| Compound | System | Method | Remark | Result |
|---|---|---|---|---|
| pristine Si(001)(2×1) | band of the Ge-Si stretch of SiH2 bonded to Ge and Si (mixed with the motion of the slab's own bonds; one mode per cell) at the reacting site after the step Si2H6(g) → Si2H5* + H* (at the two atoms of one dimer (bare Si and bare Ge)), A_cell = 2.4 nm² | r2SCAN+rVV10 | the product may have lower forms | bond length averaged over the stretching bonds 2.382 Å; Cartesian force constant of the bonded pair projected onto the bond axis 8.1 eV/Å²; portion of the band attributable to the stated motion 25 % |
| low-cristobalite SiO2(101) (single-silanol coverage: 4.9 nm⁻²) | band of the O-H stretch of weakly hydrogen-bonded OH bonded to Si (one mode per cell) at the reacting site after the step O-HfCl3* + H2S → O-HfCl2(SH)* + HCl (earlier: HfCl4 binds at O-H and loses Cl as HCl), A_cell = 1.6 nm² | PBEsol | the product may have lower forms | bond length averaged over the stretching bonds 0.999 Å |
| (0001) surface of β-Si3N4 bearing 6.0 NH2 and 6.0 NH per square nanometer | band of the Si-N stretch of NH2 bonded to Si (mixed with the motion of the slab's own bonds; one mode per cell) at the reacting site before the step N-H* + Si(nPr)Cl3 → N-Si(nPr)Cl2* + HCl, A_cell = 1.5 nm² | rev-vdW-DF2 | - | bond length averaged over the stretching bonds 1.741 Å |